Computed values

crystal; space group; theory; mean atoms-in-molecules (AIM) basin volume for Ba [Å³]; mean atoms-in-molecules (AIM) basin volume for Mg [Å³]
Mg3Ba4; #139; r2SCAN meta-GGA; 46.0; 46.5